DFT results

SiO2(101) (α-cristobalite, single SiOH: 4.9 nm⁻²), N atom (in a molecule with no bond to the surface; bonded to C and Mo; one of 2 alike) of intact adsorbed Mo(NtBu)2(NMe2)2, coverage = 0.61/nm2 / PBEsol ΔSCF on r2SCAN+rVV10 geometries (remark: its lab check passed, but had no case like this) / BE(N 1s) relative to E_vac of the surface prior to adsorption (single-line experimental calibration): 403.24 eV
PF/CoSi2(110) with mixed Co/Si termination / rev-vdW-DF2 / minimum adsorbate–surface P–Co distance: 2.26 angstrom / minimum adsorbate–surface P–Si distance: 2.40 angstrom / adsorbate F–P bond length: 1.63 angstrom
reaction of Ta(CH3)(NH2)2Cl2 with NH3 to form Ta(NH2)3Cl2 and CH4 in the gas phase / r2SCAN-D4//ωB97X-D3(BJ) (remark: the same calculation in ωB97M-V missed its lab check on transition metals' reaction enthalpies) / enthalpy change of the reaction at 298 K: -109.4 kJ/mol
SiCl4* → SiCl3* + Cl* on the Si-terminated tetragonal WSi2(112) surface with 9.6 CO/nm² preadsorbed, 1.24 nm² of surface per periodic cell / harmonic transition-state theory on optB88-vdW//rev-vdW-DF2 (remark: the same calculation in rev-vdW-DF2 missed its lab check on clean surfaces' barriers; the layer has a lower arrangement that the search missed; the barrier may be too high, as the path starts above the reactants' lowest state; the surface itself rearranges; counts from the reactant's rearranged layer; the top may be too high, as its layer is in a higher form than the reactant's; the search may have missed a lower arrangement of the layer; may include a further rebuilding of the surface; the layer is metastable; the barrier may be too low, as DFT didn't follow the whole path; may be too fast, as any rise to the separated fragments isn't counted) / log10(sr) at 300 °C, with sr the reactive sticking coefficient without blocking by the layer: -12.3
indium gallium oxide (amorphous, 2 In per 1 Ga), O atom (bonded to 3 In; 3.76 Å from the defect) at interstitial H (charge +1; as a hydroxyl; nearest metals In at 2.5 Å, In at 2.5 Å, In at 2.8 Å, In at 3.0 Å and In at 3.1 Å) / r2SCAN (remark: not checked against measurements; a learned potential made the glass; without the cell's charged background, about 0.2 eV higher per unit of positive charge; with the core hole its sign may differ) / initial-state O 1s core-level binding energy shift relative to the O average in the defect-free film: -0.12 eV / ΔEB(O 1s, initial state) with respect to the same site in the defect-free cell: 0.16 eV
rhombohedral BaTiO3 in R3m, Si on O's site / r2SCAN / Q_Bader(Si), q = +6: 3.18 e / Q_Bader(Si), q = +4: 2.21 e / Q_Bader(Si), q = +2: 1.11 e / Q_Bader(Si), q = 0: 0.12 e
V2N in P-31m, Au migration by the vacancy mechanism, on V's site, paired with a vacancy of V / r2SCAN (remark: not checked against measurements; the host rearranges differently round the pair and the lone vacancy) / solute–vacancy binding enthalpy at 0 K (positive when the pair is bound): 1.09 eV
Si vacancy with added 4 H near the interface of HfO2 on Si(001), depth 3.1 Å in the Si, upper (001) face against HfO2, interface 1 / r2SCAN (remark: one site in one model; shallow levels aren't counted; its depth differs with its charge) / equilibrium trap charge state with EF at Ev of Si: 2 e / equilibrium charge state at EF = EC in Si: 0.00 e
monoclinic HfO2 in P2_1/c, Nb atom occupying a Hf lattice site, energetically preferred configuration in each charge state / DD-r2SCAN (remark: the supercell may bias an open shell's anisotropy; not checked against measurements) / dΔE_f/dε for (001) in-plane biaxial strain (positive in tension), q = -1, εF = 0 at the VBM: -62 meV/% / rate of change of formation energy with axial tensile strain, stress applied along [100] only, charge -1, electron chemical potential at the valence band maximum: -67 meV/%
tungsten interstitial in amorphous GeS2, charge q = +4, EF − E_VBM = Eg/2, mean of the per-cell minimum-energy sites / DD-PBE0 on r2SCAN geometries (remark: not checked against measurements; a learned potential made the glass; the guest binds to a flaw of the glass in some cells) / solution energy relative to a free tungsten atom: -3.17 eV
a single W adatom on one layer of pseudomorphic Cu on Ir(111) / r2SCAN+rVV10 (remark: the adatom is metastable, as it's lower once it enters or rearranges the surface; it's partly embedded in the top layer; the added element's arrangement is assumed) / energy change on exchange with a surface atom: -1.660 eV
indium gallium oxide (amorphous, 1 In per 2 Ga), In atom (bonded to 5 O at 2.08 to 2.33 Å), defect-free, melt-quenched sample 7 / r2SCAN with semicore states (remark: such values missed their lab check, which had only other elements; a learned potential made the glass) / C_Q (e²qQ/h) of ¹¹⁵In: 337 MHz
rutile GeO2 in P4_2/mnm, Os atom occupying a Ge lattice site, charge 0, spin 1, about D2h symmetry, nucleus: Ge with 6 O at 1.86 to 1.93 Å, 2.93 Å from the atom with the most spin, mean of 2 alike / HSE06 (remark: the isotropic part lacks core polarization) / smallest-magnitude principal value of the ⁷³Ge hyperfine tensor: 4.09 MHz / ⁷³Ge hyperfine principal value A2 (ordered by magnitude): 4.18 MHz / germanium-73 hyperfine interaction along the principal axis of strongest coupling: 4.38 MHz
H transfer to the surface, Mo((CH3)3CN)2(N(CH3)2)2* → Mo((CH3)3CN)2(CH3NCH2)(N(CH3)2)* + H*, on the (110) surface of molybdenum carrying 4.6 preadsorbed CN per nm², 1.75 nm² of surface per periodic cell / harmonic transition-state theory on RPBE//rev-vdW-DF2 (remark: the surface itself rearranges; the layer rearranges into a higher form than its reference, and a lower one may exist; the reactant is unbound in this method, so this means little) / log10 k_fwd (s⁻¹) at 200 °C: 8.1 / log10 k_fwd (s⁻¹) at 300 °C: 9.0 / log10 k_fwd (s⁻¹) at 400 °C: 9.7
tetragonal PbTiO3 in P4mm, Ir on Ti's site / HSE06 / zero-phonon line (ZPL) for electron capture at q = 0: 1.74 eV / E_rel (e⁻ capture at q = 0): 0.82 eV / mean phonon energy Eph for capture of an electron by the 0 charge state: 71 meV / classical energy barrier to non-radiative electron capture by the defect in charge state 0: 0.26 eV / vertical emission energy for radiative electron capture by the 0 state: 0.92 eV / free-to-bound emission linewidth at 300 K (electron capture in charge state 0): 0.60 eV
one substitutional tantalum atom on the molybdenum sublattice 4.6 Å beneath the Mo/Si-terminated (110) facet of tetragonal-phase MoSi2 / rev-vdW-DF2 / shortest Ta–Mo distance: 3.22 angstrom